First-principles data

r2SCAN+rVV10 run on Au3In2Bi in Cmcm finished: calculated energy band gap = 0.00 eV
DD-r2SCANH with spin-orbit coupling run on Cs2PbBr4 in I4/mmm finished: calculated energy band gap = 3.04 eV
r2SCAN run on NaBa2VO5 in P21/m finished: calculated energy band gap = 2.17 eV
r2SCAN run on Sm6PdCd2 in P-62m, No. 189 (remark: 4f levels left out) finished: calculated energy band gap = 0.00 eV